Calculated properties

| formula | space group | system | method | remark | result |
|---|---|---|---|---|---|
| single HF molecule on free-standing graphene with a 6-atom ring vacancy | - | dissociated and chemisorbed | r2SCAN+rVV10 | one such state, which may not be the lowest | displacement of the most displaced sheet atom 0.19 angstrom; net spin moment 0.00 μB; magnitude of the largest atomic moment opposing the main one, in its PAW sphere 0.58 μB; magnitude of the largest atomic moment in its PAW sphere 0.59 μB |
| cleavage of the Ge–Si bond by HF in water for the Ge(SiH3)(OH)2-SiH3 cluster model of SiGe | - | no further explicit waters, etchant at 1 mol/L, direct path with no adduct | LC-ωPBE-D3(BJ)/SMD//B3LYP-D4 | this method missed its lab check; ωB97M-V's barriers for Ge and SiGe are far above those from measured etch rates | Gibbs free energy of activation ΔG‡ at 25 °C for the greatest climb from the reactants or any previously reached minimum 182.5 kJ mol⁻¹; base-10 logarithm of the per-bond Eyring rate in s⁻¹ at 25 °C and an etchant concentration of 1 mol L⁻¹ -19.2 |
| thermal ALD of Ti5Si3 on Si/Ti-terminated Ti5Si3(0001) from Ti(N(CH3)2)2Cl2, then SiCl4, then H2 | - | doses: 10 Pa for 2 s then 100 Pa for 10 s then 100 Pa for 10 s, with 5 s purges | a mean-field microkinetic model on optB88-vdW//rev-vdW-DF2 (worse than guessing on published processes) | this model missed its lab check; growth from the precursor alone may be false; the model has no sink for the precursor's carbon, so any that stays limits growth; some by-products' volatility is assumed; no growth of Ti5Si3, with solid TiC favoured; that may be false, as this functional puts deposition too far uphill | net growth per cycle (GPC) of Si at 200 °C -0.060 atoms/nm²; net growth per cycle (GPC) of Ti at 200 °C -0.10 atoms/nm² |
| oxygen interstitial defect in a-In-Zn-O, In/Zn = 5/1 | - | at a site where it rests at charge 0 as a peroxide ion, with O bonded to In at 2.13 Å, In at 2.21 Å, and O bonded to In at 2.14 Å, In at 2.33 Å, In at 2.63 Å | HISS | a learned potential made the glass; not checked against measurements, and a related check on crystals missed; a single hole may be bound too weakly; one site in one model; includes a lasting rearrangement of the glass | trap depth E_c − E_t (1−/0) 0.32 eV |
| stack of 6 MoS2 monolayers in AbA/BcB/AbA/BcB/CaC/AbA order from the bottom | - | sites lettered from the bottom, anions in capitals | optB86b-vdW | not checked against measurements | mean electrostatic potential at the atomic positions in layer 2 referenced to that in layer 1 (bottom layer counted first) -48.6 mV; mean electrostatic potential at the atomic positions in layer 3 referenced to that in layer 2 (bottom layer counted first) 56.8 mV; mean electrostatic potential at the atomic positions in layer 4 referenced to that in layer 3 (bottom layer counted first) -58.3 mV; mean electrostatic potential at the atomic positions in layer 5 referenced to that in layer 4 (bottom layer counted first) -59.5 mV; mean electrostatic potential at the atomic positions in layer 6 referenced to that in layer 5 (bottom layer counted first) -66.5 mV |
| gaseous SbH2(NEt2) | - | name: (diethylamido)dihydridoantimony | CCSD(T)//ωB97X-D3(BJ) | not checked against measurements; the ion is at best metastable | IP_ad 7.46 eV; adiabatic electron affinity (AEA) -0.21 eV; anion vertical detachment energy 0.97 eV |
| amorphous GaZnO_x (Ga/Zn = 1/5) | - | O atom (bonded to 1 Ga and 3 Zn; to 3 Zn without the defect; 3.88 Å from the defect) at interstitial H (charge -1; as a hydroxyl; nearest metals Zn at 2.3 Å, Zn at 2.4 Å, Zn at 2.5 Å, Ga at 2.5 Å and Zn at 2.7 Å) | DFT (r2SCAN) | such values missed their lab check; a learned potential made the glass; metals trap two of the electrons, and in HSE06 such forms are almost never as stable as charge +1; includes a lasting rearrangement of the glass | ¹⁷O C_Q -2.03 MHz; electric field gradient asymmetry parameter 0.41 |
| TiSi2 | Fddd | Os on Ti's site | optB86b-vdW on r2SCAN geometries | not checked against measurements | dissolution energy of Os with elemental bulk Os and Ti as reference states 0.83 eV |
| bare amorphous InGaZnO4 plus 6.0 HF/nm² | - | recoil ejection of F from the surface, kick along the outward normal to the F atom, which has 1 F-Zn and 1 F-In bonds to the surface and lies 0.38 Å below the highest atom, 1.16 nm² cell at 0 K | r2SCAN molecular dynamics | not checked against measurements; the fragment may still share charge with the slab where its flight was stopped; a learned potential made the glass | threshold energy for recoil ejection 6.01 eV; ratio of the recoil energy threshold to the removal energy with atoms held fixed 1.05 |
| the second intermediate in the aqueous cleavage of the Si-Si bond of Si(OH)3-Si(OH)3 (a cluster model of silicon) by F⁻ | - | 3 further explicit waters, etchant at 1 mol/L, associative path; at this point: with the bond broken and a new group on the center | ωB97M-V/SMD//B3LYP-D4 | - | IAO charge on the central Si atom 1.98 e; IAO charge on the leaving Si 0.81 e; bond order (Wiberg) of the new Si–F linkage 0.61 |
| clean InAs (110) | - | reaction Sb2(g) → Sb2* (adsorption of a growth species), 1.57 nm² cell | ωB97M-V//r2SCAN+rVV10 | not checked against measurements; its electronic state is in doubt | adsorption energy E_ad (more negative means stronger binding) -1.53 eV |
| gaseous Ni(PMe3) | - | name: (trimethylphosphine)nickel | binary-encounter-Bethe (BEB) theory on G0W0 levels//ωB97X-D3(BJ) | not checked against measurements; a ground state's spin is unsure | total electron ionization cross section at 8 eV 1.26 Å²; total electron ionization cross section at 10 eV 2.26 Å²; total electron ionization cross section at 12 eV 3.33 Å²; total electron ionization cross section at 15 eV 5.38 Å²; total electron ionization cross section at 20 eV 9.54 Å²; total electron ionization cross section at 30 eV 15.3 Å² |
| an adatom of Cr on free-standing monolayer 1T-HfS2 | - | - | rev-vdW-DF2 | such values missed their lab check | trap level E_t − E_v (1−/0) 1.28 eV; trap depth E_c − E_t (1−/0) -0.06 eV; ε(0/-1) vs. vacuum -5.24 eV |
| amorphous phase of In-Ga-Zn-O with 1:4:1 cation stoichiometry | - | O atom (bonded to 2 Ga and 1 Zn at 1.82 to 2.22 Å), defect-free, quenched sample 5 | HSE06 on r2SCAN geometries | such values missed their lab check; a learned potential made the glass; the sign means little, as η is near 1 | ¹⁷O C_Q 5.92 MHz |
| the reaction Ru(cod)(CO)3* → Ru(cod)(CO)2* + CO* on Ru(0001) precovered with 7.5 CO per nm² | - | 1.59 nm² cell, cod: 1,5-cyclooctadiene | rev-vdW-DF2 | this method missed its lab check on clean surfaces' barriers | E_a,app (from the gas-phase reactant) -3.49 eV |
| monoclinic HfO2 | - | complex of Nb at the Hf position and Si at the Hf position, net spin 1 μB at charge +2 and 0 μB at charge +1 | HISS | the same atoms are lower as another defect; such barriers missed their lab check, and real ones can be far lower | classical electron-capture energy barrier from the crossing of the configuration-coordinate curves, initial charge +2 2.48 eV |
| NiF2(110) surface | - | ligand transfer F* + AlCl(CH3)2 → Cl* + AlF(CH3)2, which hands Cl to a top Ni atom (originally bonded to 5 F), 1.20 nm² cell | r2SCAN+rVV10 | this method missed its lab check on barriers; no saddle was found; the ligand ends on another atom | intrinsic barrier from the adsorbed state 1.78 eV |
| aqueous speciation reaction [Mo(OH)4(H2O)2] + H3PO4 = [MoO(HPO4)(H2O)4] + H2O | - | ligand, in any protonation state: phosphate | PBE0-D3(BJ)/SMD//B3LYP-D4 with no outer waters | not checked against measurements, and ωB97M-V/SMD's mean absolute error on binding constants is 9.3 log units | log K at 25 °C 6.3 |
| amorphous-phase In2O3 | - | O atom (bonded to 4 In; 3.54 Å from the defect) at two interstitial H from a split H2 (charge 0; as one H on metal and a hydroxyl; the metals nearest to either H are In at 1.7 Å, In at 2.7 Å, In at 2.8 Å, In at 2.9 Å and In at 3.2 Å) | DFT (r2SCAN) | not checked against measurements; a learned potential made the glass; includes a lasting rearrangement of the glass; with the core hole its sign may differ | initial-state O 1s binding energy relative to the average for oxygen in the defect-free film -0.17 eV; ΔE_B(O 1s, initial state) with respect to the same site in the defect-free cell -0.39 eV |
| atomic H adsorbed on Ir(211) precovered with 2.2 (MeCp) per nm² | - | 1.82 nm² cell | RPBE//rev-vdW-DF2 | the same calculation in rev-vdW-DF2 missed its lab check on clean surfaces; the clean surface's cell may differ in width | change in adsorption energy relative to the clean surface (positive = weaker binding) 0.38 eV |
| the aqueous cleavage of the Nb-N bond of NbO(OH)2-NHNbO(OH)2 (a cluster model of the oxidised surface of a nitride of Nb) by water | - | 3 further explicit waters, in pure water, hydrolysis | ωB97M-V/SMD//B3LYP-D4 | this method missed its lab check; the change with temperature is unreliable; the metal has fewer neighbors than in many solids, so may react far more easily than its film; the metal may hold too few waters; ωB97M-V's barriers on metals are below measured ones; forms with a further bridge, which can be much lower, were left out | Gibbs free energy of activation ΔG‡ at 80 °C for the greatest climb from the reactants or any previously reached minimum 27.6 kJ mol⁻¹; log10 of the Eyring rate constant per bond (s⁻¹) in pure water at 80 °C 8.8; Gibbs free energy of activation ΔG‡ at 160 °C for the greatest climb from the reactants or any previously reached minimum 27.0 kJ mol⁻¹; log10 of the Eyring rate constant per bond (s⁻¹) in pure water at 160 °C 9.7 |
| single Sr atom on freestanding monolayer 1H-MoTe2 with an O_Te substitutional defect in the upper face | - | - | RPBE on r2SCAN+rVV10 geometries | the same calculation in r2SCAN+rVV10 missed its lab check | E_bind at the most favourable binding site, free-atom reference, positive when bound 1.69 eV; E_TS − E_free atom for penetration through the sheet 1.13 eV; most favorable site energy, adatom on the perfect sheet as reference -1.27 eV; ΔE_TS for passing through the sheet (ref. adatom on pristine sheet) 1.55 eV |
| fragmentation of the cyclic adsorbate C(CH2CH3)(SiH2)CHCHCHCH into ethyl-Cp and SiH2 adspecies on the cobalt/silicon-terminated (110) facet of CoSi2 | - | - | rev-vdW-DF2 | - | TS C···Si distance (bond cleavage) 2.38 angstrom; magnitude of the imaginary vibrational wavenumber at the saddle point, slab kept rigid 107 1/cm; Q_ads^TS (Bader, net) 0.03 e; ZPVE correction to the forward barrier height -0.04 eV |
| amorphous phase of In-Ga-Zn-O with 1:3:2 cation stoichiometry | - | Ga atom (neighbours O at 1.86, 1.88 and 2.01 Å; nearest metal Zn at 2.61 Å; 2.84 Å from the defect) with the most spin in its sphere at an O vacancy holding one H (charge 0; as H on metal; the missing O was bonded to 1 In and 2 Ga; nearest metals Ga at 1.7 Å, In at 2.2 Å, Ga at 2.8 Å, Ga at 2.8 Å and Ga at 3.3 Å) | HSE06 on r2SCAN geometries | a learned potential made the glass; this form is never the stable one in HSE06 | s-orbital spin population in the atom's PAW sphere 0.184 electrons; p spin population ρ_p inside the atom's PAW sphere 0.124 electrons; d-orbital spin population in the atom's PAW sphere 0.005 electrons |